crystal  symmetry  theory  cell volume per atom [Å3/atom]
cubic intermetallic VTaMoIr  F$\bar{4}$3m, cubic  HSE06 hybrid DFT  15.0